Computed values

Task: estimate the MACE-MPA-0 (machine-learned potential) result for monoclinic Sc5InN6 in P2/m, no. 10 (uniaxial [010] strain of -2%).
Answer: V/N 11.6 Å³/atom